| formula | space group | method | remark | result |
|---|---|---|---|---|
| K2PbHgF6 | P4mm | r2SCAN | - | formation energy -2.38 eV/atom |
| C16H14CuIN2S3 | P-1 | r2SCAN+rVV10 | - | N 2p orbital occupancy per atom 3.3; occupied N 2p band center relative to the valence band maximum -5.61 eV; H 1s orbital occupancy per atom 0.6; occupied H 1s band center relative to the valence band maximum -7.11 eV; Cu 3d orbital occupancy per atom 9.8; occupied Cu 3d band center relative to the valence band maximum -0.88 eV |
| Ag2F4Hg | Imma | r2SCAN | - | volume 16.6 Å³/atom |
| Ag2Mg10Y | Fmmm | r2SCAN | - | number of interstitial electrons per formula unit 4.31 |
| LuMn2 | Cmcm | r2SCAN | metallic, and in good metals electrons carry most of the heat | B/G 1.13; longitudinal sound velocity 3.87 km s⁻¹; shear-wave speed cs 2.47 km s⁻¹; average speed of sound 2.71 km s⁻¹; Debye temperature (ΘD) 306 K; glass limit of κ_lat 0.71 W/m-K |
| NaPu3S4 | Cmmm | r2SCAN | - | calculated Eg^SOC 0.00 eV |
| CuIn2LaNi | P4/nmm | r2SCAN | - | C_abs/V of a small sphere in water (400–700 nm) 24 μm²/μm³; C_abs/V of a small sphere in water (700–1350 nm) 6.6 μm²/μm³ |
| F6IrNaNi | P-31c | r2SCAN+U | - | density-of-states mass of conduction electrons 3.4 m0; effective conduction band density of states (300 K) 1.6e+20 cm⁻³; energy separation to the next conduction band of the same spin 0.03 eV; spin splitting between the conduction band edges 0.28 eV; mh* 47 m0; valence band DOS mass 42 m0 |
| La2Ni3RhGa4 | P-4m2 | r2SCAN | - | main component Vzz of the EFG tensor at La -2.01 ×10²¹ V/m²; (Vxx − Vyy)/Vzz at the La site 0.30; magnitude of e²qQ/h at the La site 10.0 MHz; highest NQR transition frequency for La 2.13 MHz; main component Vzz of the EFG tensor at Rh 4.71 ×10²¹ V/m²; (Vxx − Vyy)/Vzz at the Rh site 0.00 |
| CaGa5Pd | P4/mmm | r2SCAN | - | volume 18.5 Å³/atom |
| Ca2LaLiTe4 | P2/m | r2SCAN+rVV10 | - | main component Vzz of the EFG tensor at Li 0.017 ×10²¹ V/m²; (Vxx − Vyy)/Vzz at the Li site 0.28; magnitude of e²qQ/h at the Li site 0.016 MHz; highest NQR transition frequency for Li 0.008 MHz; main component Vzz of the EFG tensor at La -4.62 ×10²¹ V/m²; (Vxx − Vyy)/Vzz at the La site 0.06 |
| C6H14Cl4N2Pd | P-1 | r2SCAN + spin-orbit coupling | - | bandgap (r2SCAN, SOC included) 1.79 eV |
| Sr3Pd2Sb3 | Cmcm | r2SCAN+rVV10 | - | density of states at the Fermi energy 0.28 per eV per atom |
| BiLa4Te3 | Cmmm | r2SCAN+rVV10 | - | unscreened free-carrier plasma energy ħω_p 4.06 eV; energy of the lowest plasmon mode 10.42 eV; solar absorptance of an opaque sample 59 %; T_lum (film thickness 10 nm) 61 %; hyperbolic bandwidth 0.00 eV; average imaginary part of the interband relative permittivity (800–2500 nm) 2.1 |
| Y2Ni4IrAs3 | P-4m2 | HSE06 | - | calculated VBM–CBM gap 0.00 eV |
| ordered RbI0.375Br0.125Cl0.5 | R-3m | r2SCAN+rVV10 shifted to the HSE06 gap | - | E_onset (direct absorption, α = 1/μm) 5.05 eV; calculated absorption onset energy minus bandgap 0.07 eV; E_onset (direct absorption, α = 10/μm) 6.19 eV; α_dir(589 nm) 0.00 per μm; ideal solar conversion efficiency of a 0.5 micron thick PV cell without phonon-assisted absorption 0.0 % |